| compound | space group | case | method | remark | result |
|---|---|---|---|---|---|
| La8Ti7IrNb7MoO48 | No. 1 | start: r²SCAN | GW (G₀W₀@r2SCAN) | - | computed VBM–CBM gap 2.06 eV |
| Hf3CuBe5 | P-62m | - | r2SCAN meta-GGA | - | E_form -0.17 eV atom⁻¹ |
| GdVSb17As5S36 | P1 | - | r2SCAN+rVV10 | the magnetic order is undecided | maximum on-site magnetic moment 6.98 μ_B; saturation magnetization 0.07 T; ferromagnetic stabilization energy relative to the lowest competing magnetic order 0.0 meV per magnetic atom |
| Ta3Ir4Ga | P2/m | - | r2SCAN meta-GGA | - | ρ_calc 18.55 g/cm3; energy relative to the most stable decomposition products 82 meV/atom; cohesive energy of the solid 7.48 eV atom⁻¹; electronic density of states at the Fermi level N(EF) 0.52 per eV per atom |
| La3AgSiSe7 | No. 173 | - | r2SCAN+rVV10, without spin-orbit coupling, over all directions | - | electron band mass 1.03 mₑ |
| (0 0 1) Bi4Sc3InO16 surface | No. 3 | - | r2SCAN meta-GGA | - | surface energy γ 1.47 J/m^2 |
| HgGa2Se2S2 | No. 115 | - | r2SCAN+rVV10 | - | ρ_calc 5.45 g/cm3; energy relative to the most stable decomposition products 162 meV/atom; cohesive energy of the solid 3.10 eV atom⁻¹ |
| (0 0 1) Zr5AgIn2 surface | No. 140 | - | r2SCAN meta-GGA | - | surface energy γ 1.45 J/m^2 |